DFT results

[r2SCAN] Y3PbC (space group Pm-3m): phonon-limited resistivity at 300 K along the best direction in r2SCAN = 33.43 μΩ cm
[r2SCAN] GaPt₆Zn (space group #225): phonon-limited resistivity at 300 K along the best direction in r2SCAN = 29.43 μΩ cm, ratio of the highest to the lowest resistivity by direction in r2SCAN = 1, phonon-limited resistivity at 77 K by Ziman's formula in r2SCAN = 6.31 μΩ cm, rise of the phonon-limited resistivity with temperature at 300 K in r2SCAN = 0.343 % per K, Drude lifetime of the electrons at 300 K in r2SCAN = 6.0 fs, plasma energy in r2SCAN = 5.26 eV